Simulation summary

## Ge/Al0.9375Ga0.0625As0.5P0.375Sb0.125 on Ge(110)
HSE06 + SOC results
valence band step from Al$_{0.9375}$Ga$_{0.0625}$As$_{0.5}$P$_{0.375}$Sb$_{0.125}$ to Ge: 0.981 eV
computed energy gap of Ge: 0.716 eV
computed energy gap of Al$_{0.9375}$Ga$_{0.0625}$As$_{0.5}$P$_{0.375}$Sb$_{0.125}$: 1.63 eV

## β-(Al$_{x}$Ga$_{1-x}$)$_{2}$O$_{3}$ (x = 0.625)/β-Al$_{0.25}$In$_{0.25}$Ga$_{1.5}$O$_{3}$ interface (substrate: β-Ga$_{2}$O$_{3}$(010))
a dielectric-dependent hybrid + SOC results
remark: this method failed a lab check: barrier for holes
valence band step from β-Al$_{0.25}$In$_{0.25}$Ga$_{1.5}$O$_{3}$ to β-Al$_{1.25}$Ga$_{0.75}$O$_{3}$: -0.0544 eV

## Sr$_{x}$Pb$_{1-x}$HfO$_{3}$ (x = 0.5)/La$_{x}$Y$_{1-x}$ScO$_{3}$ (x = 0.5) interface (substrate: Sr$_{0.5}$Pb$_{0.5}$HfO$_{3}$(001))
a dielectric-dependent hybrid + SOC results
valence band step from La$_{0.5}$Y$_{0.5}$ScO$_{3}$ to Sr$_{0.5}$Pb$_{0.5}$HfO$_{3}$: 0.634 eV
computed energy gap of Sr$_{0.5}$Pb$_{0.5}$HfO$_{3}$: 4.27 eV
computed energy gap of La$_{0.5}$Y$_{0.5}$ScO$_{3}$: 6.06 eV

## Al$_{x}$Ga$_{1-x}$N (x = 0.75)/In$_{x}$Al$_{1-x}$N (x = 0.125) interface (substrate: Al$_{0.5}$Ga$_{0.5}$N(0001))
HSE06 + SOC results
remark: this method failed a lab check: barrier for holes
valence band step from In$_{0.125}$Al$_{0.875}$N to Al$_{0.75}$Ga$_{0.25}$N: -0.0632 eV

## β-Ga$_{2}$O$_{3}$/β-Al$_{1.25}$In$_{0.25}$Ga$_{0.5}$O$_{3}$ interface (substrate: β-AlGaO$_{3}$(001))
a dielectric-dependent hybrid + SOC results
remark: this method failed a lab check: barrier for holes
valence band step from β-Al$_{1.25}$In$_{0.25}$Ga$_{0.5}$O$_{3}$ to β-Ga$_{2}$O$_{3}$: 0.142 eV

## β-Al0.25In0.5Ga1.25O3/β-AlGaO3 on β-Ga2O3(010)
a dielectric-dependent hybrid + SOC results
remark: this method failed a lab check: barrier for holes
valence band step from β-AlGaO$_{3}$ to β-Al$_{0.25}$In$_{0.5}$Ga$_{1.25}$O$_{3}$: 0.136 eV

## Ba$_{x}$Sr$_{1-x}$TiO$_{3}$ (x = 0.5)/lanthanum scandate interface (substrate: LaScO$_{3}$(001))
a dielectric-dependent hybrid + SOC results
valence band step from LaScO$_{3}$ to Ba$_{0.5}$Sr$_{0.5}$TiO$_{3}$: 0.449 eV
computed energy gap of Ba$_{0.5}$Sr$_{0.5}$TiO$_{3}$: 3.13 eV
computed energy gap of LaScO$_{3}$: 6.17 eV

## sodium antimonate/sodium tantalate interface (substrate: SrTiO$_{3}$(001))
a dielectric-dependent hybrid + SOC results
valence band step from NaTaO$_{3}$ to NaSbO$_{3}$: -0.369 eV
computed energy gap of NaSbO$_{3}$: 3.32 eV
computed energy gap of NaTaO$_{3}$: 4.46 eV

## Al$_{x}$Ga$_{1-x}$N (x = 0.375)/In$_{x}$Al$_{1-x}$N (x = 0.125) interface (substrate: AlN(0001))
HSE06 + SOC results
remark: this method failed a lab check: barrier for holes
valence band step from In$_{0.125}$Al$_{0.875}$N to Al$_{0.375}$Ga$_{0.625}$N: 0.188 eV

## In$_{x}$Al$_{1-x}$As (x = 0.5)/Hg$_{x}$Cd$_{1-x}$S (x = 0.1875) interface (substrate: Hg$_{0.3125}$Cd$_{0.6875}$S(110))
HSE06 + SOC results
valence band step from Hg$_{0.1875}$Cd$_{0.8125}$S to In$_{0.5}$Al$_{0.5}$As: 0.977 eV
computed energy gap of In$_{0.5}$Al$_{0.5}$As: 1.40 eV
computed energy gap of Hg$_{0.1875}$Cd$_{0.8125}$S: 1.73 eV

## In$_{x}$Al$_{1-x}$N (x = 0.3125)/In$_{x}$Al$_{1-x}$N (x = 0.125) interface (substrate: GaN(10−10))
HSE06 + SOC results
remark: this method failed a lab check: barrier for holes
valence band step from In$_{0.125}$Al$_{0.875}$N to In$_{0.3125}$Al$_{0.6875}$N: 0.415 eV

## GaAs$_{0.6875}$P$_{0.25}$Sb$_{0.0625}$/MgS$_{1-x}$Se$_{x}$ (x = 0.1875) interface (substrate: Ge(110))
HSE06 + SOC results
valence band step from MgS$_{0.8125}$Se$_{0.1875}$ to GaAs$_{0.6875}$P$_{0.25}$Sb$_{0.0625}$: 2.36 eV
computed energy gap of GaAs$_{0.6875}$P$_{0.25}$Sb$_{0.0625}$: 1.36 eV
computed energy gap of MgS$_{0.8125}$Se$_{0.1875}$: 4.12 eV

## β-Ga$_{2}$O$_{3}$/β-(Al$_{x}$Ga$_{1-x}$)$_{2}$O$_{3}$ (x = 0.125) interface (substrate: β-Al$_{0.75}$Ga$_{1.25}$O$_{3}$(010))
a dielectric-dependent hybrid + SOC results
remark: this method failed a lab check: barrier for holes
valence band step from β-Al$_{0.25}$Ga$_{1.75}$O$_{3}$ to β-Ga$_{2}$O$_{3}$: -0.0249 eV

## YGaO3/Ca0.5Pb0.5TiO3 on LaGaO3(001)
a dielectric-dependent hybrid + SOC results
valence band step from Ca$_{0.5}$Pb$_{0.5}$TiO$_{3}$ to YGaO$_{3}$: -1.69 eV
computed energy gap of YGaO$_{3}$: 6.04 eV
computed energy gap of Ca$_{0.5}$Pb$_{0.5}$TiO$_{3}$: 2.24 eV

## β-Al1.5Ga0.5O3/β-Al1.25In0.25Ga0.5O3 on β-Al1.5Ga0.5O3(001)
a dielectric-dependent hybrid + SOC results
remark: this method failed a lab check: barrier for holes
valence band step from β-Al$_{1.25}$In$_{0.25}$Ga$_{0.5}$O$_{3}$ to β-Al$_{1.5}$Ga$_{0.5}$O$_{3}$: -0.195 eV

## SrHf$_{x}$Ge$_{1-x}$O$_{3}$ (x = 0.5)/lanthanum aluminate interface (substrate: LSAT(001))
a dielectric-dependent hybrid + SOC results
valence band step from LaAlO$_{3}$ to SrHf$_{0.5}$Ge$_{0.5}$O$_{3}$: -0.453 eV
computed energy gap of SrHf$_{0.5}$Ge$_{0.5}$O$_{3}$: 7.22 eV
computed energy gap of LaAlO$_{3}$: 5.45 eV